Computed values

Compound  Case  Method  Remark  Result
CO adsorbed on Ru/Si-terminated CsCl-type RuSi(110) precovered with 6.2 CO per nm²  surface cell area 0.97 nm²  rev-vdW-DF2  this method missed its lab check on clean surfaces  adsorption energy E_ads (negative = bound) -1.38 eV; adsorption energy relative to that on the clean surface (positive = destabilized) 0.39 eV
octafluorocyclobutane adsorbed on bare monoclinic HfO2(001)  adsorbed as the whole molecule, 0.95 per square nanometre  ωB97M-V//r2SCAN+rVV10  not checked against measurements; the surface is metastable, as it has a lower form; a bond of the surface opens  adsorption energy (negative if bound) -0.78 eV
hexafluoroacetylacetone (enol) adsorbed on Si(100)-(2×1), with one NH2 and one H on each dimer, and every NH2 on the same side of the row  adsorbed as the whole molecule, 0.85 per square nanometre  rev-vdW-DF2//r2SCAN+rVV10  not checked against measurements; at best metastable, as a reacted form is lower in r2SCAN+rVV10  adsorption energy (negative if bound) -0.56 eV
aniline adsorbed on bare zinc-blende ZnS(110)  adsorbed as the whole molecule, 0.82 per square nanometre  HSE06-D3//r2SCAN+rVV10  the same calculation in r2SCAN+rVV10 missed its lab check  adsorption energy (negative if bound) -1.42 eV
HBr adsorbed on hydroxylated α-Al2O3(1-102), with 4.1 terminal OH and 4.1 bridging OH per nm²  coverage 0.82 per nm², intact  HSE06-D3//r2SCAN+rVV10  not checked against measurements; at best metastable, as a reacted form is lower in r2SCAN+rVV10  adsorption energy (negative if bound) -0.47 eV
GeH4 on freestanding 1L-WS2  adsorbed as the whole molecule, 0.72 per square nanometre  RPBE-D3//r2SCAN+rVV10  not checked against measurements  adsorption energy (negative if bound) -0.23 eV
SiHCl3 on CH2CHCH2-covered, Si-terminated CoSi2(111) (CH2CHCH2 coverage 6.3 nm⁻²)  surface cell area 1.12 nm²  RPBE//rev-vdW-DF2  the same calculation in rev-vdW-DF2 missed its lab check on clean surfaces; the surface itself rearranges; the search may have missed a lower arrangement of the layer  adsorption energy E_ads (negative = bound) 0.19 eV; adsorption energy relative to that on the clean surface (positive = destabilized) -0.03 eV
H2O2/Pt(111), clean surface  adsorbed as the whole molecule, 0.94 per square nanometre  RPBE  the same calculation in r2SCAN+rVV10 missed its lab check; at best metastable, as a reacted form is lower in r2SCAN+rVV10  adsorption energy (negative if bound) -0.04 eV
IrF6 adsorbed on Si-terminated IrSi(011) (axes b < a < c) precovered with 7.6 CH3 per nm²  surface cell area 1.57 nm²  r2SCAN+rVV10//rev-vdW-DF2  the same calculation in rev-vdW-DF2 missed its lab check on clean surfaces; the layer rearranges into a higher form than its reference, and a lower one may exist  adsorption energy E_ads (negative = bound) -3.40 eV
AlH(CH3)2 adsorbed on Al/Co-terminated CoAl(110) precovered with 3.3 CH2CHCH2 per nm²  0.91 nm² cell  r2SCAN+rVV10//rev-vdW-DF2  the same calculation in rev-vdW-DF2 missed its lab check on clean surfaces; the slab's lower magnetic state isn't used  adsorption energy E_ads (negative = bound) -2.82 eV
Si3H8 adsorbed on Si-terminated NiSi2(111) precovered with 7.8 CO per nm²  1.15 nm² cell  r2SCAN+rVV10//rev-vdW-DF2  the same calculation in rev-vdW-DF2 missed its lab check on clean surfaces; the surface itself rearranges; the layer rearranges into a lower form than its reference; an adsorbed state may be short-lived; the layer has a lower arrangement that the search missed; the layer is metastable  adsorption energy E_ads (negative = bound) -0.57 eV; adsorption energy relative to that on the clean surface (positive = destabilized) -0.06 eV
SiH2Cl2/m-ZrO2(001) (clean surface)  adsorbed as the whole molecule, 0.93 per square nanometre  RPBE-D3//r2SCAN+rVV10  not checked against measurements; the surface is metastable, as it has a lower form; at best metastable, as a reacted form is lower in r2SCAN+rVV10; a bond of the surface opens  adsorption energy (negative if bound) -1.43 eV
H2O* on Rh(211) at an acac precoverage of 1.7 nm⁻²  1.78 nm² cell, acac: acetylacetonate  RPBE//rev-vdW-DF2  the same calculation in rev-vdW-DF2 missed its lab check on clean surfaces  adsorption energy E_ads (negative = bound) -0.40 eV
acetylacetone (enol) adsorbed on bare diamond(100), with symmetric dimers (2×1)  adsorbed as the whole molecule, 0.99 per square nanometre  r2SCAN+rVV10  this method missed its lab check; at best metastable, as a reacted form is lower in r2SCAN+rVV10  adsorption energy (negative if bound) -5.20 eV
Si2H6(ads) on Si-terminated t-MoSi2(112) (Cl precoverage = 4.8 nm⁻²)  surface cell area 1.24 nm²  RPBE//rev-vdW-DF2  the same calculation in rev-vdW-DF2 missed its lab check on clean surfaces  adsorption energy E_ads (negative = bound) 0.53 eV; adsorption energy relative to that on the clean surface (positive = destabilized) 0.32 eV
H2 on GaN(0001), top Ga atoms three-quarters OH-terminated and one-quarter H2O-terminated  adsorbed as the whole molecule, 0.95 per square nanometre  r2SCAN+rVV10  not checked against measurements; the slab has an unscreened polarization field; the surface is metastable, as it has a lower form  adsorption energy (negative if bound) -0.07 eV